Computed values

According to LDA, tetragonal Mg$_{2}$ScSn [P4/mmm, No. 123] has a DOS near E$_{F}$ (about ±0.2 eV) of 0.369 states/eV per atom, a Fermi velocity averaged over the Fermi surface of 6.385 10⁵ m/s, a VRH shear modulus G of 47.58 GPa, a Young's modulus (Voigt–Reuss–Hill average) of 114.8 GPa, a C$_{11}$ of 117.4 GPa and a C$_{12}$ of 56.92 GPa.
At the DD-r²SCANH level, orthorhombic PbAt$_{2}$ [Cmc2$_{1}$, No. 36] shows a calculated band-gap energy of 2.43 eV.
According to GGA-PBEsol, tetragonal Cd$_{2}$HfZn$_{3}$ [P4/mmm, No. 123] (in the Mg$_{2}$HfZn$_{3}$ lattice) (remark: without LO-TO splitting) has a highest optical phonon frequency at Γ of 173 cm⁻¹.
According to HSE06+D3(BJ), monoclinic Ga$_{4}$Se$_{3}$S [Cm, No. 8] has a calculated band-gap energy of 1.77 eV.